Calculated properties

Formula & Space group & System & Theory & Remark & Result \\
\hline
zinc-blende SiGe & F-43m & Pd on Si's site, an ordered alloy, in its lowest form at each charge & HSE06 & not checked against measurements & relaxation volume at charge +1, Fermi level at the top of the valence band 1.4 Å^3; defect relaxation volume in charge state +1 at E$_F$ = E$_{CBM}$ -1.4 Å^3; biaxial strain coefficient of the defect formation energy ((001) plane, tensile positive), lowest value over all orientations, charge state +1, Fermi energy at the valence-band edge -50 meV/%; largest (most positive) strain derivative of the formation energy among defect orientations, (001) biaxial tension, charge state +1, Fermi level at the valence band maximum 10 meV/%; lowest slope of formation energy vs. tensile strain among defect orientations, uniaxial stress along [110], charge +1, Fermi level at the valence band maximum -71 meV/%; upper limit over orientations of the formation energy vs. tensile strain slope, uniaxial stress along [110], charge +1, Fermi energy at the valence band edge 24 meV/% \\
corundum (aluminum(III) oxide) & - & oxygen self-interstitial (O$_{i}$), in its lowest form at each charge & HSE06 & not checked against measurements & relaxation volume in charge state 0 7.7 Å^3; dE_f/dε for biaxial strain in the (001) plane, tension positive, q = 0 -224 meV/%; dE_f/dε for uniaxial stress ∥ [100] (ε > 0 in tension, q = 0, min. over orientations) -100 meV/%; dE_f/dε for uniaxial stress ∥ [100] (ε > 0 in tension, q = 0, max. over orientations) -36 meV/% \\
Cu$_2$Al$_3$ & P-3m1, No. 164 & off-center Cl_Cu & r2SCAN & - & relaxation volume in a 180-site supercell 17.5 Å^3; nearest defect atom–Al distance 2.17 Å; Cl defect-atom offset from the site center, Δr 1.07 Å \\
aluminium (Al) & Fm-3m, No. 225 & substitutional zinc (Zn$_{Al}$) & r2SCAN & - & relaxation volume in a 216-site supercell -1.2 Å^3; nearest defect atom–Al distance 2.82 Å \\